First-principles data

the cadmium beryllium gallium sulfide Cd27Be6Ga2S35 (space group P1) (gap: own, wavelength: 589, thickness: 500) was studied in r²SCAN, where its theoretical optical absorption edge minus bandgap equals 0.18 eV, its theoretical Kane energy EP of the lowest direct interband transition equals 0.13 eV, its RI at 589 nm equals 2.47 and its birefringence (λ = 589 nm) equals 0.024.

the scandium vanadium oxide ScVO3 (space group Pnma) (gap: HSE06, wavelength: 589, thickness: 500) was studied in an independent-particle absorption spectrum (r2SCAN, shifted to HSE06's gap), where its theoretical optical absorption edge minus bandgap equals 0.04 eV, its RI at 589 nm equals 2.79 and its birefringence (λ = 589 nm) equals 1.000.

the magnesium iron oxide MgFe2O3 (space group C2/c) (gap: HSE06, wavelength: 589, thickness: 500) was studied in an independent-particle absorption spectrum (r2SCAN+U, shifted to HSE06's gap), where its theoretical optical absorption edge minus bandgap equals 1.19 eV, its RI at 589 nm equals 2.10 and its birefringence (λ = 589 nm) equals 0.047. Measurements on MgFe2O3 (phase not stated) find a refractive index of 2.12 (at 589 nm).

Within an independent-particle absorption spectrum (r2SCAN, shifted to HSE06's gap), Ti16Ge8O47Te (space group P1) (gap: HSE06, wavelength: 589, thickness: 500) is found to have a theoretical optical absorption edge minus bandgap of 0.11 eV, a RI at 589 nm of 1.78 and a birefringence (λ = 589 nm) of 0.042.

Within an independent-particle absorption spectrum (r2SCAN, shifted to HSE06's gap), NdZnAsO (space group R-3m) (gap: HSE06, wavelength: 589, thickness: 500) (remark: 4f levels left out) is found to have a theoretical optical absorption edge minus bandgap of 0.89 eV, a RI at 589 nm of 3.22 and a birefringence (λ = 589 nm) of 0.038.

Within an independent-particle absorption spectrum (r2SCAN, shifted to HSE06's gap), MgZn2O3 (space group Cmc21) (gap: HSE06, wavelength: 589, thickness: 500) is found to have a theoretical optical absorption edge minus bandgap of 0.02 eV, a RI at 589 nm of 1.86 and a birefringence (λ = 589 nm) of 0.014.

Within an independent-particle absorption spectrum (r2SCAN, shifted to HSE06's gap), NaSr3SiS3 (space group Pban) (gap: HSE06, wavelength: 589, thickness: 500) is found to have a theoretical optical absorption edge minus bandgap of 0.25 eV, a RI at 589 nm of 2.63 and a birefringence (λ = 589 nm) of 0.217.

Within r²SCAN, the silver aluminum tin telluride AgAl23Sn12Te12 (space group P1) (gap: own, wavelength: 1550, thickness: 500) is found to have a theoretical optical absorption edge minus bandgap of 0.17 eV, a theoretical Kane energy EP of the lowest direct interband transition of 0.11 eV, a RI at 1550 nm of 3.73 and a birefringence (λ = 1550 nm) of 0.367.

Within r2SCAN+U, Sr7GdMn8Se8O48 (space group P1) (gap: own, wavelength: 589, thickness: 500) is found to have a theoretical optical absorption edge minus bandgap of 1.81 eV, a theoretical Kane energy EP of the lowest direct interband transition of 0.00 eV, a RI at 589 nm of 2.27 and a birefringence (λ = 589 nm) of 0.253.

Within an independent-particle absorption spectrum (r2SCAN, shifted to HSE06's gap), Ga32As8P23N (space group P-42m) (gap: HSE06, wavelength: 589, thickness: 500) is found to have a theoretical optical absorption edge minus bandgap of 0.27 eV, a RI at 589 nm of 3.33 and a birefringence (λ = 589 nm) of 0.002.

Within an independent-particle absorption spectrum (r2SCAN, shifted to HSE06's gap), the sodium lithium oxide NaLiO (space group P4/nmm) (gap: HSE06, wavelength: 589, thickness: 500) is found to have a theoretical optical absorption edge minus bandgap of 0.01 eV, a RI at 589 nm of 1.64 and a birefringence (λ = 589 nm) of 0.030.

ordered ZnPdW1.5Mo0.5S8 (space group Cmm2) (gap: G0W0, wavelength: 589, thickness: 500) was studied in an independent-particle absorption spectrum (r2SCAN+rVV10, shifted to G0W0's gap), where its theoretical optical absorption edge minus bandgap equals 0.53 eV, its RI at 589 nm equals 2.57 and its birefringence (λ = 589 nm) equals 0.469.